First-principles data

| Formula | Theory | Remark | Zn 2p3/2 core-electron binding energy (CEBE) in the slab interior at ~5 Å depth, referred to vacuum and anchored to one measured line [eV] |
|---|---|---|---|
| hydroxyl-terminated wurtzite ZnO(0001) with bridging OH at a surface density of 5.6 nm⁻² | r2SCAN ΔSCF on r2SCAN+rVV10 geometries | the slab has an unscreened polarization field; its calibration, in a metal, may not carry over | 1024.07 |